ZrO2 in P42/nmc; DFT (PBEsol); a-axis length 3.584 angstrom; c 5.177 angstrom; vs expt.: a = 5.11 Å (tetragonal, face-centred fluorite-type cell)
Ge4STe3 in Pm, In substituting for Ge (site 3 of 4), under +4.5% of biaxial strain in the (010) plane ({11-20} on the underlying hexagonal axes), 12.5% In; rev-vdW-DF2; a-axis length 4.498 angstrom; b lattice parameter 4.040 angstrom; c 12.44 angstrom; average distance from the dopant site to its nearest neighbor 2.734 angstrom; change in average atomic volume -0.025 %